DFT results

With PBE0, we obtain for ordered MoS0.5Te1.5 in P-6m2, no. 187 (P3m1 chemical order, 12% hetero-pairs) (remark: doubtful: it includes the strain energy of another functional's geometry) a total energy with respect to the P3m1 configuration with 22% unlike-atom pairs of 11.86 meV/atom.